First-principles data

Task: estimate the r2SCAN+rVV10 result for the reaction [C4H9S]* + GaMe3 → Me* + [C4H9S]GaMe2 (GaMe3 = trimethylgallium) at a full inhibitor layer of butanethiol (bound by BuSH + OH* → C4H9S* + H2O; 3.3 per nm²) on amorphous HfO$_{2}$ surface with an OH density of 6.7 nm⁻² (1.19 nm² of surface per supercell) (remark: not checked against measurements; one patch of a glass that a learned potential made).
Answer: reaction energy to the fully separated products, referenced to the separated reactants 0.75 eV